At the DFT-PBEsol level, a (11-20) slab of trigonal barium calcium fluoride Ba2CaF6 (#164) (8.5 Å film) shows a mean distance to the closest neighbouring atom of 2.410 Å, a height difference between the highest and lowest nuclei in the film of 6.447 Å and a minimum atomic pair distance r_min of 2.236 Å.